Relaxed structures from a DFT study of these cases:
- an O vacancy with added Cl near the interface of orthorhombic HfO2(100) on amorphous SiO2
- an O vacancy near the interface of orthorhombic HfO2(100) on amorphous SiO2

They can include metastable forms and reference structures, such as a clean host or a free molecule. Learned potentials proposed many of the starting structures, and made any amorphous part.

A periodic cell (ClHf50O173Si37, charge +1), relaxed in r2SCAN:
261
Lattice="11.2608 0 0 0.0512 11.2991 0 0 0 25.829" pbc="T T T"
O 11.141 10.216 0.002
O 6.682 1.066 0.123
O 2.84 6.002 0.193
O 4.908 7.628 0.211
O 9.249 1.897 0.293
O 0.3 6.74 0.335
O 7.209 8.826 0.255
O 4.83 4.125 0.421
O 2.425 10.902 0.37
Hf 2.392 1.826 0.922
Hf 9.049 4.099 0.94
Hf 1.058 4.928 0.926
Hf 3.522 9.279 1.073
Hf 11.234 8.571 1.163
Hf 6.786 10.677 1.231
Hf 5.861 2.775 1.343
Hf 4.602 5.861 1.284
Hf 10.411 0.6 1.409
Hf 8.178 7.372 1.397
O 8.738 10.687 1.729
O 4.209 1.571 1.764
O 10.842 3.667 1.828
O 6.538 6.167 1.87
O 1.831 8.398 1.878
O 0.936 1.078 2.428
O 7.661 3.304 2.408
O 2.004 3.386 2.414
O 5.309 10.038 2.387
O 9.885 7.886 2.542
O 8.843 5.576 2.576
O 4.137 7.869 2.633
O 10.981 10.178 2.641
O 6.455 0.999 2.705
O 3.232 5.554 2.683
O 5.286 3.955 3.04
O 0.715 6.075 2.958
O 7.47 8.606 2.991
O 3.005 10.648 3.005
O 9.757 1.594 3.106
Hf 4.583 0.493 3.58
Hf 0.253 2.824 3.587
Hf 7.019 5.081 3.633
Hf 2.4 7.278 3.597
Hf 9.229 9.643 3.684
Hf 5.617 8.543 3.943
Hf 1.243 10.816 3.942
Hf 7.912 1.791 3.991
Hf 3.406 4.036 4.008
Hf 10.255 6.262 4.003
O 3.45 1.933 4.438
O 10.278 4.192 4.501
O 5.792 6.476 4.478
O 1.21 8.722 4.468
O 8.049 11.033 4.511
O 0.493 1.268 4.998
O 7.263 3.539 5.041
O 9.512 8.061 5.039
O 5.02 10.299 5.004
O 2.712 5.79 5.122
O 1.649 3.524 5.213
O 8.421 5.789 5.218
O 3.92 8.027 5.222
O 10.65 10.326 5.214
O 6.137 1.276 5.281
O 4.643 4.233 5.714
O 6.9 8.773 5.679
O 2.413 11.012 5.699
O 9.104 2.001 5.756
O 0.121 6.468 5.759
Hf 2.261 1.765 6.243
Hf 4.541 6.303 6.248
Hf 0.048 8.584 6.234
Hf 6.827 10.83 6.246
Hf 9.073 4.054 6.26
Hf 10.307 0.594 6.572
Hf 5.85 2.855 6.606
Hf 1.335 5.094 6.645
Hf 8.075 7.396 6.587
Hf 3.591 9.613 6.568
O 1.912 8.397 7.024
O 4.099 1.734 7.131
O 10.888 3.909 7.145
O 6.387 6.179 7.115
O 8.629 10.76 7.154
O 0.791 1.136 7.584
O 9.854 7.921 7.636
O 5.361 10.195 7.623
O 7.617 3.417 7.693
O 3.135 5.594 7.678
O 4.236 7.922 7.84
O 11.01 10.15 7.753
O 6.483 1.153 7.907
O 1.98 3.349 7.894
O 8.754 5.672 7.872
O 7.445 8.517 8.317
O 3.016 10.774 8.318
O 9.719 1.677 8.436
O 5.262 3.926 8.406
O 0.732 6.169 8.452
Hf 4.668 0.628 8.837
Hf 2.426 7.411 8.843
Hf 0.179 2.803 8.878
Hf 6.938 5.169 8.881
Hf 9.231 9.684 8.88
Hf 3.432 4.033 9.236
Hf 10.126 6.417 9.233
Hf 5.639 8.678 9.195
Hf 1.159 10.689 9.193
Hf 7.891 1.889 9.29
O 1.243 8.757 9.502
O 5.686 6.577 9.686
O 10.242 4.226 9.76
O 3.509 1.97 9.857
O 8.034 11.165 9.886
O 0.593 1.209 10.183
O 9.427 8.088 10.159
O 2.719 5.79 10.252
O 5.034 10.444 10.25
O 10.547 10.429 10.294
O 7.354 3.662 10.386
O 8.333 5.893 10.445
O 6.083 1.504 10.54
O 1.616 3.512 10.57
O 3.833 8.154 10.558
O 6.834 8.934 10.924
O 4.655 4.274 11.017
O 2.364 10.841 11.093
O 9.119 2.128 11.229
Hf 2.292 1.543 11.431
O 10.837 6.098 11.432
Hf 4.488 6.364 11.385
Hf 9.167 4.249 11.469
Hf 6.665 10.999 11.475
Hf 10.229 0.486 11.667
Hf 1.333 5.128 11.748
Hf 8.086 7.606 11.655
Hf 5.991 3.092 12.017
Cl 1.355 8.008 12.034
O 6.39 6.318 12.183
Hf 3.505 9.543 12.182
O 0.572 1.472 12.632
O 10.893 3.882 12.585
O 8.364 10.847 12.588
O 3.034 5.774 12.82
O 9.57 8.581 12.789
O 3.595 1.123 12.907
O 6.218 1.289 13.042
O 5.178 10.411 13.024
O 7.574 3.951 13.127
O 4.598 7.727 13.106
O 2.02 3.387 13.244
O 8.921 6.023 13.196
O 10.612 10.859 13.429
Si 0.455 2.825 13.462
Hf 10.763 7.118 13.458
O 7.212 8.328 13.486
O 4.703 3.456 13.577
Si 6.083 7.241 13.559
Si 9.294 9.984 13.631
Si 4.9 0.596 13.722
O 2.613 9.752 13.95
O 0.901 5.741 13.952
Si 7.826 5.209 14.166
Si 3.317 3.494 14.353
Si 2.471 6.061 14.354
O 6.497 6.06 14.642
O 0.315 8.408 14.681
O 11.138 2.686 14.905
Si 1.847 8.84 15.037
O 2.674 7.425 15.135
O 3.091 4.858 15.201
O 8.847 9.719 15.155
O 4.865 0.714 15.349
O 2.918 2.319 15.399
O 8.677 4.906 15.502
O 0.407 0.307 15.999
O 9.47 7.314 16.131
Si 11.059 1.763 16.225
Si 4.147 1.827 16.335
O 5.041 3.189 16.506
Si 9.124 8.903 16.526
O 1.776 9.473 16.529
O 9.487 1.611 16.573
Si 9.367 5.772 16.7
O 10.768 5.036 17.048
Si 0.571 10.398 17.076
O 10.419 9.576 17.244
O 7.476 3.157 17.254
O 0.558 2.626 17.363
O 7.774 8.958 17.454
Si 6.017 3.636 17.721
O 3.709 1.374 17.828
Si 8.641 2.214 17.811
Si 11.039 3.823 18.125
O 6.082 5.208 18.136
O 8.602 5.761 18.09
O 0.959 11.115 18.472
O 7.954 1.004 18.616
O 9.659 3.148 18.674
Si 7.035 8.868 18.927
O 5.554 2.779 19.004
Si 7.308 5.836 19.036
O 5.413 9.022 19.155
Si 4.263 1.855 19.304
O 0.666 4.331 19.336
O 7.253 7.372 19.471
O 1.245 6.899 19.686
O 9.974 0.007 19.865
Si 8.39 0.128 19.901
O 7.743 9.978 19.86
Si 0.296 10.89 19.931
O 4.748 0.555 20.101
O 0.402 9.313 20.173
O 3.281 2.664 20.326
O 7.483 4.983 20.387
Si 1.159 5.434 20.372
O 3.003 8.783 20.36
Si 1.495 8.226 20.589
Si 4.614 8.775 20.574
O 2.636 5.104 20.9
O 0.945 0.451 21.088
O 8.001 0.93 21.221
O 5.08 4.34 21.16
O 5.058 7.409 21.324
Si 3.565 3.896 21.386
Si 4.682 0.175 21.681
Si 6.575 4.599 21.672
O 0.175 5.49 21.659
O 5.032 9.9 21.666
O 1.114 7.885 22.128
O 3.243 0.46 22.291
O 7.2 3.257 22.287
Si 7.238 1.658 22.41
Si 1.67 0.667 22.504
O 5.753 1.037 22.527
O 6.478 5.783 22.773
Si 0.445 6.576 22.836
Si 5.405 7 22.858
O 3.378 3.649 22.982
O 1.374 2.142 23.104
O 1.234 10.882 23.619
O 4.055 6.628 23.651
O 10.333 6.747 23.661
O 6.113 8.208 23.702
O 8.095 1.378 23.759
O 1.582 6.137 23.881
Si 2.503 2.836 24.085
Si 2.791 6.916 24.656
O 3.296 1.716 24.918
O 2.612 8.451 25.134
Si 7.886 1.908 25.244
Si 10.113 6.414 25.246
Si 5.835 8.662 25.21
Si 1.13 11.057 25.206
O 1.864 3.563 25.45
O 10.605 4.758 25.484
O 7.39 3.408 25.599
O 5.166 10.088 25.599
O 0.57 1.226 25.731
O 8.57 5.873 25.798
O 9.617 7.968 25.826

A periodic cell (ClHf50O173Si37, net moment 1 μB), relaxed in r2SCAN:
261
Lattice="11.2608 0 0 0.0512 11.2991 0 0 0 25.829" pbc="T T T"
O 9.62 7.995 0.001
O 11.139 10.241 0.02
O 6.679 1.093 0.127
O 2.855 6.027 0.173
O 4.921 7.644 0.215
O 9.245 1.924 0.303
O 0.316 6.78 0.328
O 7.216 8.86 0.265
O 4.829 4.153 0.416
O 2.423 10.926 0.389
Hf 2.379 1.856 0.943
Hf 9.05 4.133 0.945
Hf 1.067 4.967 0.939
Hf 3.523 9.298 1.071
Hf 11.224 8.597 1.183
Hf 6.777 10.706 1.244
Hf 5.853 2.804 1.345
Hf 4.596 5.881 1.296
Hf 10.402 0.627 1.429
Hf 8.173 7.396 1.398
O 8.729 10.717 1.738
O 4.196 1.61 1.785
O 10.842 3.698 1.832
O 6.535 6.192 1.867
O 1.827 8.436 1.883
O 0.924 1.105 2.45
O 7.645 3.336 2.412
O 1.993 3.41 2.422
O 5.292 10.071 2.396
O 9.865 7.919 2.548
O 8.838 5.6 2.565
O 4.128 7.89 2.632
O 6.439 1.032 2.705
O 3.191 5.584 2.67
O 10.971 10.206 2.663
O 0.695 6.118 2.945
O 5.262 4.007 3.028
O 7.449 8.633 2.993
O 2.993 10.684 3.035
O 9.74 1.626 3.113
Hf 4.57 0.532 3.596
Hf 0.238 2.854 3.603
Hf 7.006 5.11 3.634
Hf 2.388 7.315 3.606
Hf 9.207 9.677 3.7
Hf 7.89 1.822 4.003
Hf 3.387 4.073 4.014
Hf 10.241 6.293 4.006
Hf 5.6 8.573 3.953
Hf 1.235 10.847 3.975
O 3.444 1.97 4.458
O 10.262 4.225 4.504
O 5.769 6.511 4.474
O 1.202 8.754 4.497
O 8.008 11.061 4.506
O 0.475 1.3 5.024
O 7.233 3.567 5.045
O 9.485 8.09 5.036
O 5.002 10.334 5.028
O 2.695 5.822 5.118
O 1.633 3.551 5.205
O 8.398 5.814 5.189
O 3.875 8.07 5.222
O 10.631 10.353 5.232
O 6.098 1.314 5.28
O 9.083 2.021 5.75
O 4.604 4.257 5.722
O 0.123 6.514 5.729
O 6.862 8.804 5.684
O 2.41 11.049 5.73
Hf 2.264 1.81 6.267
Hf 9.035 4.076 6.266
Hf 4.51 6.345 6.262
Hf 11.283 8.613 6.25
Hf 6.767 10.879 6.253
Hf 10.303 0.641 6.59
Hf 5.796 2.886 6.646
Hf 8.027 7.402 6.567
Hf 3.605 9.651 6.607
Hf 1.319 5.124 6.653
O 10.862 3.94 7.145
O 6.351 6.193 7.105
O 1.871 8.537 7.132
O 8.596 10.793 7.106
O 4.074 1.729 7.19
O 0.813 1.132 7.604
O 9.802 7.934 7.61
O 7.578 3.427 7.695
O 3.104 5.659 7.693
O 5.362 10.226 7.69
O 8.699 5.658 7.804
O 4.252 7.939 7.801
O 10.954 10.176 7.779
O 6.456 1.172 7.906
O 1.953 3.385 7.904
O 0.71 6.238 8.341
O 7.426 8.521 8.307
O 9.711 1.709 8.405
O 5.203 3.948 8.415
O 3.034 10.764 8.378
Hf 2.458 7.425 8.846
Hf 9.084 9.716 8.79
Hf 4.7 0.653 8.948
Hf 0.159 2.868 8.922
Hf 6.889 5.206 8.895
Hf 1.189 10.788 9.134
Hf 10.107 6.376 9.152
Hf 7.865 1.928 9.29
Hf 3.38 4.042 9.347
Hf 5.619 8.703 9.304
O 5.692 6.619 9.727
O 1.093 8.729 9.653
O 10.223 4.308 9.757
O 8.041 11.18 9.822
O 3.456 1.946 9.945
O 0.564 1.22 10.14
O 9.428 8.136 10.178
O 2.676 5.834 10.254
O 10.52 10.399 10.264
O 7.265 3.7 10.374
O 8.306 5.94 10.386
O 3.779 8.215 10.367
O 5.01 10.463 10.372
O 6.108 1.492 10.556
O 1.565 3.539 10.6
O 4.599 4.274 11.019
O 11.139 6.487 10.998
O 6.902 8.931 10.983
O 9.104 2.177 11.083
O 2.208 10.822 11.066
Hf 11.055 8.675 11.261
Hf 4.424 6.437 11.414
Hf 2.18 1.524 11.491
Hf 9.016 4.264 11.456
Hf 6.782 10.988 11.6
Hf 10.047 0.489 11.662
Hf 1.226 5.269 11.833
Hf 7.995 7.471 11.952
Hf 5.934 3.117 12.068
Hf 3.662 9.683 12.227
O 6.219 6.157 12.345
Cl 1.791 7.964 12.352
O 10.845 3.942 12.464
O 8.512 11.065 12.5
O 0.326 1.452 12.676
O 3.58 0.824 12.84
O 4.615 7.934 12.793
O 10.98 10.217 12.816
O 3.102 5.692 12.876
O 8.811 5.752 12.94
O 9.757 8.161 12.857
O 6.185 1.321 13.05
O 1.955 3.216 13.225
O 7.606 3.699 13.171
O 5.386 10.384 13.153
Si 0.329 2.884 13.419
O 4.566 3.308 13.572
O 7.178 8.079 13.639
Si 4.928 0.566 13.756
O 0.861 5.705 13.81
Si 5.92 7.055 13.867
Si 10.333 9.232 13.965
Si 7.961 5.024 14.149
O 2.795 9.812 14.068
Si 3.196 3.448 14.37
Si 2.347 6.02 14.35
O 6.668 5.762 14.75
O 0.369 8.714 14.766
O 11.072 2.732 14.891
Si 1.963 8.899 15.099
O 9.228 9.604 15.086
O 2.933 4.791 15.223
O 2.576 7.387 15.159
O 4.864 0.721 15.375
O 2.865 2.256 15.426
O 8.985 4.866 15.401
O 0.413 0.31 15.945
Si 11.066 1.777 16.195
Si 4.121 1.821 16.345
O 9.56 7.333 16.367
O 5.006 3.187 16.509
O 9.506 1.581 16.576
Si 9.25 8.919 16.576
O 1.892 9.532 16.607
Si 9.495 5.746 16.672
O 10.894 5.064 17.139
Si 0.647 10.448 17.089
O 7.471 3.108 17.224
O 0.582 2.612 17.34
O 10.506 9.636 17.339
O 7.835 9.129 17.39
Si 6.019 3.619 17.694
O 3.702 1.375 17.849
Si 8.662 2.205 17.802
O 8.603 5.566 17.993
Si 11.09 3.801 18.145
O 6.073 5.184 18.125
O 1.005 11.24 18.46
O 8.002 1.002 18.645
O 9.692 3.126 18.663
Si 7.349 5.812 18.944
Si 7.108 8.903 18.853
O 5.574 2.767 18.997
O 5.489 9.036 19.141
Si 4.279 1.858 19.309
O 7.359 7.377 19.277
O 0.707 4.247 19.4
O 1.277 6.864 19.676
Si 8.45 0.112 19.913
O 7.813 9.956 19.861
Si 0.368 10.919 19.911
O 10.085 11.294 19.916
O 4.747 0.549 20.107
O 0.531 9.335 20.074
O 3.316 2.667 20.356
O 7.497 5.056 20.364
Si 1.18 5.407 20.384
O 3.087 8.715 20.355
Si 1.556 8.208 20.546
Si 4.698 8.77 20.556
O 2.652 5.105 20.944
O 1.01 0.447 21.099
O 8.043 0.892 21.247
O 5.106 4.361 21.163
O 5.184 7.417 21.31
Si 3.6 3.903 21.407
Si 6.611 4.624 21.642
Si 4.712 0.174 21.685
O 0.185 5.505 21.663
O 5.076 9.901 21.661
O 1.11 7.916 22.084
O 7.25 3.266 22.22
O 3.285 0.438 22.339
Si 7.269 1.672 22.392
Si 1.711 0.67 22.522
O 5.78 1.059 22.514
O 6.515 5.772 22.79
Si 0.458 6.613 22.818
Si 5.461 7.007 22.857
O 3.424 3.658 23.009
O 1.418 2.151 23.112
O 4.083 6.668 23.625
O 1.242 10.902 23.64
O 10.354 6.785 23.66
O 6.157 8.213 23.718
O 8.1 1.419 23.764
O 1.606 6.188 23.858
Si 2.532 2.856 24.104
Si 2.82 6.947 24.638
O 3.312 1.74 24.953
O 2.645 8.479 25.128
Si 10.126 6.448 25.245
Si 5.848 8.68 25.217
Si 1.129 11.083 25.225
Si 7.884 1.938 25.25
O 1.871 3.589 25.459
O 10.615 4.795 25.494
O 7.388 3.437 25.605
O 5.171 10.106 25.6
O 0.567 1.251 25.747
O 8.577 5.903 25.79

A periodic cell (ClHf50O173Si37, charge +1), relaxed in r2SCAN:
261
Lattice="11.2608 0 0 0.0512 11.2991 0 0 0 25.829" pbc="T T T"
O 11.139 10.249 0.022
O 6.683 1.098 0.129
O 2.849 6.031 0.171
O 4.912 7.656 0.213
O 9.247 1.929 0.312
O 0.311 6.777 0.328
O 7.213 8.858 0.267
O 4.825 4.151 0.426
O 2.426 10.93 0.385
Hf 2.388 1.858 0.933
Hf 9.053 4.134 0.943
Hf 1.064 4.965 0.923
Hf 3.521 9.296 1.058
Hf 11.227 8.599 1.172
Hf 6.78 10.707 1.237
Hf 5.86 2.804 1.347
Hf 4.596 5.888 1.281
Hf 10.409 0.628 1.425
Hf 8.176 7.398 1.394
O 8.733 10.714 1.743
O 4.203 1.606 1.784
O 10.846 3.704 1.836
O 6.534 6.192 1.868
O 1.828 8.437 1.887
O 0.929 1.109 2.449
O 7.654 3.338 2.417
O 2.002 3.414 2.426
O 5.304 10.074 2.399
O 9.873 7.92 2.545
O 8.842 5.603 2.569
O 4.132 7.901 2.638
O 6.45 1.034 2.709
O 3.214 5.588 2.673
O 10.98 10.207 2.664
O 5.274 3.991 3.044
O 0.707 6.121 2.952
O 7.459 8.626 3.003
O 3 10.687 3.038
O 9.749 1.628 3.119
Hf 4.578 0.531 3.588
Hf 0.247 2.857 3.595
Hf 7.01 5.111 3.629
Hf 2.393 7.314 3.597
Hf 9.213 9.679 3.692
Hf 7.9 1.825 3.999
Hf 3.398 4.072 4.006
Hf 10.248 6.295 3.998
Hf 5.607 8.574 3.951
Hf 1.242 10.851 3.968
O 3.454 1.968 4.465
O 10.275 4.229 4.512
O 5.772 6.509 4.478
O 1.22 8.758 4.504
O 8.022 11.064 4.514
O 0.487 1.303 5.024
O 9.501 8.092 5.039
O 5.012 10.336 5.031
O 7.246 3.571 5.05
O 2.707 5.824 5.119
O 1.645 3.552 5.214
O 8.405 5.82 5.191
O 3.895 8.071 5.245
O 10.639 10.357 5.234
O 6.109 1.316 5.288
O 4.615 4.26 5.73
O 0.133 6.515 5.737
O 6.876 8.806 5.694
O 2.415 11.049 5.74
O 9.095 2.029 5.759
Hf 0.041 8.614 6.239
Hf 6.778 10.877 6.247
Hf 2.279 1.809 6.258
Hf 9.046 4.085 6.259
Hf 4.524 6.34 6.256
Hf 10.316 0.646 6.574
Hf 5.811 2.886 6.639
Hf 1.335 5.126 6.64
Hf 8.048 7.405 6.561
Hf 3.615 9.653 6.606
O 6.363 6.206 7.105
O 1.88 8.532 7.143
O 8.608 10.804 7.118
O 4.084 1.735 7.201
O 10.871 3.958 7.162
O 0.817 1.144 7.599
O 9.822 7.94 7.621
O 7.586 3.435 7.698
O 3.12 5.659 7.696
O 5.375 10.225 7.691
O 8.713 5.664 7.806
O 4.24 7.96 7.849
O 10.976 10.179 7.777
O 6.474 1.171 7.918
O 1.967 3.39 7.919
O 7.451 8.525 8.327
O 9.726 1.718 8.426
O 5.213 3.945 8.423
O 0.741 6.247 8.35
O 3.049 10.779 8.389
Hf 9.111 9.73 8.779
Hf 4.71 0.657 8.942
Hf 0.166 2.879 8.918
Hf 6.885 5.216 8.886
Hf 2.47 7.419 8.853
Hf 10.134 6.375 9.137
Hf 1.198 10.808 9.11
Hf 7.876 1.941 9.285
Hf 3.392 4.053 9.333
Hf 5.637 8.694 9.302
O 5.642 6.6 9.688
O 1.159 8.745 9.67
O 10.234 4.311 9.789
O 8.102 11.197 9.861
O 3.49 1.962 9.985
O 0.608 1.233 10.128
O 9.478 8.158 10.19
O 2.693 5.844 10.262
O 10.563 10.404 10.258
O 7.264 3.712 10.376
O 8.345 5.957 10.37
O 5.028 10.465 10.363
O 3.858 8.221 10.528
O 6.128 1.479 10.552
O 1.579 3.546 10.617
O 4.625 4.309 11.031
O 11.165 6.51 10.996
O 6.925 8.926 10.973
O 9.076 2.189 11.129
O 2.208 10.818 11.092
Hf 11.131 8.702 11.266
Hf 4.418 6.403 11.441
Hf 2.17 1.55 11.497
Hf 8.999 4.267 11.467
Hf 6.791 10.965 11.595
Hf 10.009 0.473 11.651
Hf 1.208 5.255 11.839
Hf 8.149 7.514 11.842
Hf 5.902 3.054 12.032
O 6.34 6.309 12.152
Hf 3.607 9.743 12.228
Cl 1.837 7.949 12.389
O 10.819 3.947 12.483
O 8.513 11.02 12.521
O 0.29 1.45 12.644
O 3.581 0.736 12.829
O 11.001 10.226 12.819
O 3.076 5.639 12.872
O 9.847 8.139 12.857
O 6.183 1.269 13.049
O 8.754 5.772 12.959
O 4.614 7.733 13.14
O 5.377 10.321 13.14
O 1.92 3.17 13.245
O 7.454 3.773 13.182
Si 0.286 2.86 13.424
O 4.517 3.237 13.527
Si 6.069 7.167 13.582
O 7.283 8.184 13.569
Si 4.934 0.509 13.763
O 0.847 5.693 13.818
Si 10.366 9.233 13.974
Si 7.8 5.107 14.125
O 2.812 9.783 14.093
Si 3.176 3.4 14.372
Si 2.333 5.985 14.36
O 6.441 5.928 14.604
O 0.393 8.701 14.776
O 11.003 2.684 14.882
Si 1.979 8.867 15.13
O 9.252 9.6 15.086
O 2.937 4.753 15.216
O 2.584 7.347 15.179
O 4.866 0.678 15.375
O 2.866 2.211 15.432
O 8.703 4.951 15.446
O 0.417 0.279 15.946
Si 11.042 1.736 16.199
Si 4.13 1.787 16.35
O 9.522 7.332 16.366
O 5.017 3.155 16.491
O 9.49 1.518 16.599
Si 9.247 8.924 16.584
O 1.905 9.508 16.63
Si 9.413 5.751 16.679
O 10.806 4.99 17.012
Si 0.656 10.428 17.104
O 7.47 3.082 17.22
O 0.565 2.598 17.319
O 10.516 9.613 17.347
O 7.828 9.142 17.39
Si 6.021 3.599 17.687
Si 8.646 2.169 17.814
O 3.717 1.346 17.854
Si 11.051 3.795 18.097
O 6.089 5.173 18.086
O 8.628 5.576 18.062
O 1.011 11.228 18.466
O 7.961 0.989 18.666
O 9.68 3.101 18.655
Si 7.096 8.912 18.858
O 5.56 2.775 18.996
Si 7.33 5.809 18.959
O 5.479 9.067 19.147
Si 4.277 1.85 19.316
O 0.665 4.313 19.321
O 7.311 7.377 19.261
O 1.266 6.895 19.665
O 10.026 0.021 19.893
Si 8.439 0.103 19.928
O 7.826 9.936 19.875
Si 0.356 10.931 19.917
O 4.768 0.56 20.128
O 0.508 9.351 20.108
O 3.295 2.658 20.343
Si 1.153 5.429 20.349
O 7.462 5.057 20.375
O 3.075 8.737 20.352
Si 1.547 8.225 20.553
Si 4.686 8.784 20.56
O 2.621 5.095 20.905
O 0.993 0.469 21.099
O 5.077 4.362 21.153
O 8.033 0.873 21.266
O 5.171 7.424 21.305
Si 3.569 3.903 21.388
O 0.169 5.514 21.639
Si 4.708 0.178 21.705
Si 6.577 4.616 21.65
O 5.06 9.903 21.678
O 1.119 7.909 22.091
O 7.219 3.257 22.218
O 3.273 0.456 22.336
Si 7.26 1.665 22.404
Si 1.699 0.678 22.52
O 5.776 1.045 22.55
O 6.481 5.763 22.797
Si 0.45 6.606 22.807
Si 5.444 7.012 22.852
O 3.397 3.67 22.993
O 1.4 2.154 23.121
O 4.063 6.686 23.62
O 1.238 10.903 23.637
O 10.347 6.779 23.653
O 6.153 8.21 23.716
O 8.111 1.431 23.768
O 1.589 6.175 23.859
Si 2.522 2.861 24.095
Si 2.8 6.948 24.631
O 3.313 1.75 24.945
O 2.622 8.479 25.134
Si 10.122 6.449 25.237
Si 5.847 8.684 25.211
Si 1.129 11.086 25.22
Si 7.888 1.943 25.253
O 1.869 3.59 25.457
O 10.612 4.792 25.489
O 7.389 3.441 25.613
O 5.173 10.11 25.598
O 0.571 1.255 25.749
O 8.576 5.904 25.793
O 9.62 7.997 25.826
